Simulation summary

[DFT (PBEsol)] Cs2MgCdBi2 (P-4m2), neutral Cd-on-Mg antisite, 24-atom cell: D(E) averaged from about 0.4 eV below to about 0.4 eV above EF = 0.104 states/eV per atom
[BEEF-vdW] GaBi3 (Pm-3m): D(E) averaged from about 0.4 eV below to about 0.4 eV above EF = 0.573 states/eV per atom
[HSE06 hybrid DFT] MoVTa4C4 (P-1), Sc atom occupying a Ta lattice site (Sc_Ta) (site 2 of 2), 1 in 12 (remark: doubtful: the cells may differ in a second way, such as a distortion that only some of them made, so their differences needn't come from the stated change): D(E) averaged from about 0.4 eV below to about 0.4 eV above EF = 0.362 states/eV per atom
[r2SCAN meta-GGA] ordered Sc2S0.5Te2.5 (P-1), Se atom occupying a Te lattice site (SeTe) (site 1 of 3), 1 in 15: D(E) averaged from about 0.4 eV below to about 0.4 eV above EF = 0.207 states/eV per atom
[rMS-RPBEl] PdAl3 (P21/m), Cd substituting for Al (3-fold site), 5.56% Cd: D(E) averaged from about 0.4 eV below to about 0.4 eV above EF = 0.265 states/eV per atom
[EV93] GaRh2CaGe (I4mm), neutral Rh vacancy (VRh), 25-atom cell: D(E) averaged from about 0.4 eV below to about 0.4 eV above EF = 0.476 states/eV per atom
[r2SCAN meta-GGA] Al2ZnPd4La (R-3m), Ga atom occupying a Zn lattice site (GaZn), 1 in 4: D(E) averaged from about 0.4 eV below to about 0.4 eV above EF = 0.427 states/eV per atom
[r2SCAN+rVV10] Hg2Cd2SrBa (Imm2): D(E) averaged from about 0.4 eV below to about 0.4 eV above EF = 0.655 states/eV per atom
[HSE06 hybrid DFT] SrBa4B3N6 (Im-3m): D(E) averaged from about 0.4 eV below to about 0.4 eV above EF = 0.389 states/eV per atom
[mBEEF] A15 PdV3 (Pm-3n), Ru atom occupying a vanadium lattice site (Ru_V), 1 in 24: D(E) averaged from about 0.4 eV below to about 0.4 eV above EF = 1.237 states/eV per atom
[AM05] TiTa2SiC4 (P3m1): D(E) averaged from about 0.4 eV below to about 0.4 eV above EF = 0.406 states/eV per atom
[r2SCAN+SOC] CuZr5Sb3 (P63/mcm), Na atom occupying a Zr lattice site (NaZr) (8-fold site), 1 in 20: D(E) averaged from about 0.4 eV below to about 0.4 eV above EF = 0.527 states/eV per atom
[r2SCAN meta-GGA] MoNbO4 (I-4m2), neutral O vacancy (VO) (next to 1 Mo and 2 Nb), 30-atom cell: D(E) averaged from about 0.4 eV below to about 0.4 eV above EF = 0.241 states/eV per atom
[HISS] TiWNb2C4 (R3m): D(E) averaged from about 0.4 eV below to about 0.4 eV above EF = 0.274 states/eV per atom
[HSE06 hybrid DFT] Ni3Ta (Pm-3n), neutral Ta vacancy (VTa), 32-atom cell: D(E) averaged from about 0.4 eV below to about 0.4 eV above EF = 0.528 states/eV per atom
[vdW-DF2] barium ruthenate (P63mc): D(E) averaged from about 0.4 eV below to about 0.4 eV above EF = 0.607 states/eV per atom
[HSE12s] FeCr3Mo2 (R-3m), neutral C in an interstitial position (C_i), 24-atom cell: D(E) averaged from about 0.4 eV below to about 0.4 eV above EF = 0.633 states/eV per atom
[DFT (PBEsol)] Hf4Nb2TiC7 (Imm2), N substituting for C (site 3 of 7), 1 in 14: D(E) averaged from about 0.4 eV below to about 0.4 eV above EF = 0.255 states/eV per atom
[HSE06 hybrid DFT] PdPtTi (Pnma), neutral Pd vacancy (VPd), 24-atom cell: D(E) averaged from about 0.4 eV below to about 0.4 eV above EF = 0.473 states/eV per atom
[vdW-DF3-opt2] Al4Co2TaTi (Pmm2): D(E) averaged from about 0.4 eV below to about 0.4 eV above EF = 0.533 states/eV per atom
[DFT (PBEsol)] SrRuO3 (I4/mcm), Ir substituting for Ru, 1 in 8: D(E) averaged from about 0.4 eV below to about 0.4 eV above EF = 0.582 states/eV per atom, near-EF spin polarization = -15.26 %, M_tot per cell = 11.33 Bohr magnetons, highest spin moment of any atom = 0.944 Bohr magnetons
[r2SCAN meta-GGA] AgCoRuNb (Pmmm): D(E) averaged from about 0.4 eV below to about 0.4 eV above EF = 0.553 states/eV per atom, near-EF spin polarization = -16.86 %, GH = 94.82 GPa, VRH Young's modulus = 244.2 GPa, highest spin moment of any atom = 1.497 Bohr magnetons, VRH Poisson's ratio = 0.288
[r2SCAN meta-GGA] NbRb2Cl6 (Fm-3m): D(E) averaged from about 0.4 eV below to about 0.4 eV above EF = 0.808 states/eV per atom
[LDA+U] cupric oxide (I4/m), Ag atom occupying a Cu lattice site (AgCu), 1 in 16: D(E) averaged from about 0.4 eV below to about 0.4 eV above EF = 0.484 states/eV per atom
[HSE06 hybrid DFT] Cu5PtCo2 (Cmmm), Ru atom occupying a Co lattice site (RuCo) (next to 2 Co and 10 Cu), 1 in 8 (remark: doubtful: the cell isn't fully relaxed): D(E) averaged from about 0.4 eV below to about 0.4 eV above EF = 0.277 states/eV per atom, near-EF spin polarization = -23.11 %, M_tot per cell = 17.44 Bohr magnetons, highest spin moment of any atom = 2.446 Bohr magnetons
[HSE06 hybrid DFT] Pd5Mn2Sb (Pbam), neutral Sb vacancy (VSb), 32-atom cell: D(E) averaged from about 0.4 eV below to about 0.4 eV above EF = 0.221 states/eV per atom, M_tot per cell = 0.000 Bohr magnetons, highest spin moment of any atom = 4.494 Bohr magnetons
[rev-vdW-DF2] AlIn2Sc3 (P4/mmm), Ge atom occupying an In lattice site (GeIn), 1 in 8: D(E) averaged from about 0.4 eV below to about 0.4 eV above EF = 0.851 states/eV per atom
[HSE06 hybrid DFT] TiNb2Ta4C7 (Cm), neutral antisite Ta on the Nb sublattice (TaNb) (site 2 of 2), 42-atom cell (remark: doubtful): D(E) averaged from about 0.4 eV below to about 0.4 eV above EF = 0.281 states/eV per atom
[r2SCAN meta-GGA] PdCoV2 (P4/mmm): D(E) averaged from about 0.4 eV below to about 0.4 eV above EF = 0.988 states/eV per atom
[r2SCAN meta-GGA] Al3CoRu2 (P4/nmm): D(E) averaged from about 0.4 eV below to about 0.4 eV above EF = 0.605 states/eV per atom
[r2SCAN meta-GGA] NbZr3O (Pm-3m), C atom occupying an O lattice site (CO), 1 in 8: D(E) averaged from about 0.4 eV below to about 0.4 eV above EF = 0.684 states/eV per atom
[r2SCAN meta-GGA] Sr2Cu3Se2O2 (I4/mmm), neutral Sr vacancy, 36-atom cell (remark: doubtful: a missing or small moment may come from starting with too little spin, or none): D(E) averaged from about 0.4 eV below to about 0.4 eV above EF = 0.396 states/eV per atom